Computed values

crystal  space group  system  theory  remark  result
m-HfO2(010) with TiN(001) top and bottom electrodes and 3.7 additional O atoms per nm²  -  Ti atom (bonded to 5 N at 2.02 to 2.21 Å and 1 H at 2.10 Å; bonded to the added H; in the electrode's outer plane) at H on O's site (2.0 Å into the monoclinic HfO2(010) from the electrode's outer plane) in a stack  LAK ΔSCF on r²SCAN geometries  atoms' shifts narrowly missed their lab check; one small model of the interface  Ti 2p core-level shift (CLS) referenced to the same atom in the defect-free cell -0.47 eV
oxidation of the Ge–H bond of GeH3-H in aqueous H2O2/NH3 solution  -  3 additional explicit water molecules, 1 M preassociated etchant, single-step oxidation  LC-ωPBE-D3(BJ)/SMD//B3LYP-D4  this method missed its lab check; the change with temperature is unreliable; B3LYP-D4 and ωB97M-V disagree, so the saddle may be misplaced; ωB97M-V's barriers for Ge and SiGe are far above those from measured etch rates  log10(k_Eyring/s⁻¹) per bond at 80 °C with 1 mol/L pre-associated etchant -15.9
reactant complex of the gas-phase abstraction Sc(Me-amd)3 + CH3 → Sc(CH3NC(CH3)NCH2)(Me-amd)2 + CH4  -  doublet; Me-amd: N,N'-dimethylacetamidinate  PBE0-D3(BJ)//ωB97X-D3(BJ)  not checked against measurements  ΔH_298 with respect to the isolated reactants -10.8 kJ/mol
clean Cu(111) surface  -  C atom (bonded to 3 H and C; one of 4 alike) of intact adsorbed (di-sec-butylamino)silane, adsorbed at an areal density of 1.14/nm²  r²SCAN ΔSCF on r²SCAN+rVV10 geometries  not checked against measurements  initial-state part of the C 1s shift (relative to C bonded to 3 H and C in gaseous SiH3(NsBu2), a mean over 4 such atoms, after adding the adsorbate-free surface's work function) 1.12 eV
arsenic vacancy near the Al2O3/In0.5Ga0.5As(110) interface  -  3.1 Å into the In0.5Ga0.5As from interface 1, the upper (110) face of In0.5Ga0.5As against Al2O3, at a site bonded to 2 Ga + 2 In, Fermi level at the VBM of In0.5Ga0.5As, against grey As  HISS  one site in one model; includes a wider rearrangement of the stack; not converged with the cell's size; not checked against measurements  formation energy of the defect with charge q = -1 3.07 eV; formation energy of the defect with charge q = -2 4.38 eV; formation energy of the defect with charge q = -3 5.55 eV
α-cristobalite SiO2(101) with 4.9 single silanols per nm²  -  Zn atom (in C6H18SbSi2Zn; bonded to Sb, and to O of the surface) of the adsorbed product of the step O-ZnCl* + Sb(SiMe3)3 → O-Zn(Sb(SiMe3)2)* + SiMe3Cl (earlier: ZnCl2 binds at O-H and loses Cl as HCl), coverage 0.61 per nm²  r²SCAN+rVV10  the product may have lower forms  Zn–Sb bond length 2.50 angstrom; d(Zn–O_surf) 1.82 angstrom; Δz above the uppermost heavy atom of the adsorbate-free surface 0.6 angstrom
bare GaN(10-10)  -  N atom (in C4H13N2Si; bonded to 2 C and Si) of reacted SiH(NMe2)3 (split into C4H13N2Si (on Ga and N) and C2H6N (on Ga)), coverage 1.01 per nm²  PBEsol ΔSCF on r²SCAN+rVV10 geometries  its lab check passed, but had no case like this; other products may be lower  BE(N 1s) relative to E_vac of the surface prior to adsorption (single-line experimental calibration) 403.82 eV; XPS chemical shift of N 1s from the substrate component 1.74 eV
low-density amorphous structure of InGaZnO4 at 5.53 grams per cubic centimetre  -  O atom (of a hydroxyl; neighbours Zn at 1.96 Å (which has 5 O), Ga at 2.10 Å (5 O), Zn at 2.40 Å (5 O); H at 0.973 Å; 0.97 Å from the defect) at interstitial H (charge +1; as a hydroxyl; nearest metals Zn at 2.4 Å, Ga at 2.7 Å, Zn at 2.8 Å, Ga at 2.8 Å and Zn at 2.9 Å)  r²SCAN with a full core hole  such values missed their lab check; a learned potential made the glass  defect-induced shift of the same atom's O K-edge onset 1.50 eV; ΔE_centroid (O K-edge XAS, relative to the same atom without the defect) 0.48 eV
an O vacancy with added N near the interface of amorphous HfO2 on amorphous In3GaZn2O8  -  0.1 Å into the amorphous HfO2 from interface 1  HSE06  one site in one model  M_tot (spin) for charge state +5 0.00 μB; nearest-neighbour distance of the N atom (N–O), q = +5 1.211 angstrom; IAO-based partial atomic charge on N at total charge +5 0.33 e
(001) superlattice composed of the perovskites SrTiO3 and SrZrO3  -  2/2 superlattice, fully relaxed, space group Pmc2₁, pseudocubic axes with a ≤ b  r²SCAN+rVV10  not checked against measurements; omits the quantum motion that keeps real SrTiO3 non-polar  average Ti polar off-centering along a 0.131 angstrom; average Ti polar off-centering along b 0.131 angstrom; avg. Ti polar shift ∥ c 0.000 angstrom
BiSbTe3  No. 10  B replacing Sb (B_{Sb}), chemically ordered alloy  DD-RSH-CAM  -  r_min(B–Te), charge state q = 0 2.18 angstrom; Δr(B) from the lattice site, q = 0 1.28 angstrom
cubic Y2O3  Ia-3  Zr on Y's site next to a vacancy of O, charge 0, spin 1/2, on the Y site with 6 O at a mean 2.28 Å, about C1 symmetry, nucleus: O with 4 Y at 2.23 to 2.30 Å, 4.28 Å from the atom with the most spin  PBEsol on HSE06 geometries  -  isotropic hyperfine parameter a for ¹⁷O -4.90 MHz; anisotropic ¹⁷O hyperfine coupling constant b (A∥ = a + 2b) -2.19 MHz; ¹⁷O CQ -0.83 MHz; integrated spin magnetization in the atom's Voronoi volume 0.038 electrons
m-HfO2  -  La-F pair (La_{Hf}–F_{O}), charge +1, spin 1/2, on the O site with 3 Hf at a mean 2.08 Å, about C1 symmetry, nucleus: O with 2 Hf at 2.04 to 2.11 Å, 1 O at 2.09 Å and 1 La at 2.35 Å, with the most spin  HSE06  -  principal component of A(¹⁷O) with the smallest absolute value 22.2 MHz; ¹⁷O principal hyperfine coupling constant (middle by magnitude) 23.6 MHz; largest-magnitude principal value of the ¹⁷O hyperfine tensor -218 MHz; core-polarization contribution to the ¹⁷O isotropic hyperfine coupling constant 69.1 MHz
zinc-blende GaP  F-43m  Si on Ga's site next to a vacancy of Ga, charge -1, spin 1/2, about C1 symmetry, nucleus: Ga with 4 P at 2.35 to 2.38 Å, 2.35 Å from the atom with the most spin  PBEsol on HSE06 geometries  -  integrated spin magnetization in the atom's Voronoi volume 0.011 electrons
amorphous ternary oxide containing gallium and zinc in a mole ratio of 1 to 5  -  O atom (bonded to 1 Ga and 3 Zn; 2.83 Å from the defect) at an O vacancy (charge 0; the missing O was bonded to 2 Ga and 1 Zn; nearest metals Ga at 1.5 Å, Ga at 1.5 Å, Zn at 2.1 Å, Zn at 3.0 Å and Zn at 3.4 Å)  r²SCAN  such values missed their lab check; a learned potential made the glass  ¹⁷O quadrupole coupling C_Q (eQV_zz/h) -2.21 MHz; η (EFG) 0.65
reaction Zn(C2H5)2* → Zn(C2H5)* + C2H5* on Ru(0001) precovered with 3.1 Me-amd per nm²  -  1.59 nm² cell, Me-amd: N,N'-dimethylacetamidinate  rev-vdW-DF2  -  stretched Zn-C bond length in the TS geometry (bond breaking) 2.21 angstrom; ν‡ (magnitude of the imaginary frequency, fixed slab) 40 cm⁻¹; net adsorbate charge at the transition state from Bader analysis -0.23 e; ZPE correction to Ea,fwd 0.01 eV
Ir  Fm-3m  cleavage through a sheet of Mn on Ir sites in the (111) plane, 3.91 Mn per nm² or 1 per 4 primitive cells of the plane, neutral cell, cut between atomic planes 2.22 Å apart  r²SCAN  -  unrelaxed E_sep (opening δ = 0.25 Å) 0.518 J m-2; unrelaxed E_sep (opening δ = 0.45 Å) 1.288 J m-2; unrelaxed E_sep (opening δ = 0.65 Å) 2.078 J m-2; unrelaxed E_sep (opening δ = 0.9 Å) 2.931 J m-2; unrelaxed E_sep (opening δ = 1.4 Å) 4.059 J m-2; unrelaxed E_sep (opening δ = 2.2 Å) 4.792 J m-2
neutral Cl atom loss from gas-phase NbCl5(thf) on electron-impact ionization, e⁻ + NbCl5(thf) → NbCl4(thf)⁺ + Cl + 2 e⁻  -  thf: tetrahydrofuran  PBE0-D3(BJ)//ωB97X-D3(BJ)  not checked against measurements  thermodynamic energy threshold E_thr at 0 K 9.96 eV
β-Si3N4(0001) surface terminated with 6.0 NH2 and 6.0 NH per nm²  -  those unreacted N-H bonds that were held in place (21 per cell) around the step N-H* + Mo(NtBu)2(NMe2)2 → N-Mo(NtBu)2(NMe2)* + HNMe2, 1.5 nm² per periodic cell  finite-field PBEsol  not checked against measurements; each bond is taken as a local mode  total IR intensity of their stretching modes before the reaction step (electric field normal to the surface) 231 km/mol
amorphous Ga2O3 (a-Ga2O3)  -  O atom (bonded to 3 Ga; 2.73 Å from the defect) at interstitial H (charge +1; as a hydroxyl; nearest metals Ga at 2.4 Å, Ga at 2.4 Å, Ga at 2.5 Å, Ga at 2.5 Å and Ga at 2.6 Å)  r²SCAN  not checked against measurements; a learned potential made the glass; without the cell's charged background, about 0.2 eV higher per unit of positive charge; with the core hole its sign may differ  O 1s binding energy shift without final-state effects, relative to the O average in the defect-free film -0.21 eV; ΔEB(O 1s, initial state) with respect to the same site in the defect-free cell 0.40 eV
ferroelectric LiTaO3  -  Ga replacing Ta (Ga_{Ta})  r²SCAN  -  no. of unpaired electrons for defect charge +2 0.0
Ni2Si  No. 62  vacancy-assisted Nb migration, Ni-substitutional, in a pair with V_Ni, axes chosen so that c > a > b, rich limits at Δμi = 0 or zero vacancy formation energy, whichever is reached first, without other compounds  optB86b-vdW on r²SCAN geometries  the same calculation in r2SCAN missed its lab check; diffusion in real samples may be far faster  Q with thermal equilibrium vacancies (Ni-rich limit) 2.68 eV; Q with thermal equilibrium vacancies (Si-rich limit) 1.87 eV
monoclinic ZrO2  No. 14  Ag replacing Zr (Ag_{Zr}), charge 0, spin 1/2, about C1 symmetry, nucleus: Zr with 7 O at 2.08 to 2.18 Å, 2.08 Å from the atom with the most spin  DD-PBE0 on HSE06 geometries  a lower, rearranged state exists  quadrupolar coupling constant of ⁹¹Zr -41.2 MHz; integrated spin magnetization in the atom's Voronoi volume -0.018 electrons
monolayer of SnS-type SnSiSe2 whose upper sublayer holds Si and Se and whose lower sublayer holds Sn and Se  -  after relaxation of an initially polar structure  r²SCAN+rVV10  not checked against measurements; the polarization's branch is taken from another method; another form is lower than the polar one  2D in-plane polarization Pin 495 pC/m; effective charge from the dipole moment per metal atom divided by its polar displacement 4.4 e